DFT results

crystal	system	method	length of the new magnesium–chlorine bond in the reaction product [angstrom]
adsorbate-free MgO(100)	etch step *Mg + *OH + HCl(g) → *Mg-Cl + H2O(g) (HCl turning OH into H2O; once the site has reacted with 1 HCl), 1.41 nm² cell	r2SCAN+rVV10	2.35